DFT results

Within r²SCAN and HSE06, Ag2MnSnS4 (I-4) is found to have a largest shear thickness coupling k2 of 7.6 %, a largest clamped film e31f of 0.39 C/m² and a largest harvesting figure of 2.0 GPa. Valence-band holes in PbGe(PO₄)₂ (C2/c) was studied in r²SCAN + spin-orbit coupling, where its Seebeck coefficient at 900 K (doping 1e+18 per cm³) equals 752 μV/K, its Seebeck coefficient at 900 K (doping 1e+19 per cm³) equals 554 μV/K, its Seebeck coefficient at 900 K (doping 1e+20 per cm³) equals 356 μV/K and its Seebeck coefficient at 900 K (doping 1e+21 per cm³) equals 169 μV/K. Within r²SCAN, CrB-type vanadium monoboride is found to have a highest phonon frequency of 818 cm-1, a mean phonon frequency of 478 cm-1, a Debye temperature of the mean phonon frequency of 917 K, a widest phonon gap of 142 cm-1, a zero point energy of 88.9 meV/atom and an isochoric specific heat at 298 K of 0.527 J/(g K). Within r²SCAN+rVV10 and r²SCAN, MgCdSeS (P3m1) is found to have a strongest Raman line of 56 cm-1, a strongest Raman line percent of area of 62, a strongest Raman line efficiency of 280 ×10⁻⁹ per cm per sr, a total Raman efficiency of 450 ×10⁻⁹ per cm per sr and a mean electronic permittivity of 4.89. SrZn₂N₂ (P3̄m1) (at a temperature of 300 K) was studied in r²SCAN, where its frequency below which heat is carried (50%) equals 84 cm-1 and its frequency below which heat is carried (90%) equals 172 cm-1. Within r²SCAN, BaSr₄Au₂O₈ (I4/mmm) is found to have an energy of formation of -2.19 eV/atom. Within r²SCAN, ZnVO₃F (P2₁/m) (at a temperature of 300 K) is found to have a lattice thermal conductivity (a) of 2.0 W/(m K), a lattice thermal conductivity (b) of 2.8 W/(m K) and a lattice thermal conductivity (c) of 2.5 W/(m K). Valence-band holes in RbAlSiO₄ (Pna2₁) was studied in r²SCAN + spin-orbit coupling, where its Seebeck coefficient at 900 K (doping 1e+18 per cm³) equals 812 μV/K, its Seebeck coefficient at 900 K (doping 1e+19 per cm³) equals 614 μV/K, its Seebeck coefficient at 900 K (doping 1e+20 per cm³) equals 416 μV/K and its Seebeck coefficient at 900 K (doping 1e+21 per cm³) equals 218 μV/K. BaIn₂P₂ (P2₁/m) was studied in HSE06 + spin-orbit coupling, where its undoped Seebeck coefficient with scattering by density of states (600 K) equals -587 μV/K and its undoped Seebeck coefficient with scattering by density of states (900 K) equals -398 μV/K. Within r²SCAN + spin-orbit coupling, CB electrons in ReP₃ (Pnma) (remark: The undoped crystal's own electrons and holes change the coefficient by 10 μV/K or more up to 10¹⁹ per cm³ at 300 K, up to 10²⁰ at 600 K and up to 10²⁰ at 900 K, and the second set's often at heavier doping and lower temperature too. Those values hang on the gap, and on giving electrons and holes the same relaxation time. r2SCAN usually makes a gap too narrow. HSE06 gives these bands a gap of 0.39 eV) is found to have a Seebeck coefficient at 900 K (doping 1e+18 per cm³) of -53 μV/K, a Seebeck coefficient at 900 K (doping 1e+19 per cm³) of -66 μV/K, a Seebeck coefficient at 900 K (doping 1e+20 per cm³) of -174 μV/K and a Seebeck coefficient at 900 K (doping 1e+21 per cm³) of -179 μV/K. Tm6Zn23 (Fm-3m) was studied in r²SCAN, where its rms displacement along one axis at 298 K (Tm) equals 0.083 Å and its rms displacement along one axis at 298 K (Zn) equals 0.093 Å. AgTiMoO₆ (P1) was studied in r²SCAN and HSE06, where its strongest infrared line equals 517 cm-1, its strongest infrared line's intensity equals 2302 km/mol, its total infrared intensity equals 13181 km/mol and its highest polar longitudinal frequency equals 857 cm-1. Li₈PtO₆ (R3̄) was studied in r²SCAN, where its isochoric specific heat at 298 K equals 0.763 J/(g K). Mn₂Ga₅ (P4/mbm) was studied in r²SCAN, where its percent change of axes for 1 percent of volume (a) equals 0.34 and its percent change of axes for 1 percent of volume (c) equals 0.33. Within r²SCAN and r²SCAN+rVV10, CdSbP (C2) is found to have a highest polar longitudinal frequency of 421 cm-1. Within r²SCAN, SrLaON (Pmma) (at a temperature of 300 K) is found to have a cubic forces at classical thermal displacements percent of harmonic of 16, a four phonon percent of heat carrying phonons scattering of 7 and a tunnelling percent of conductivity of 2.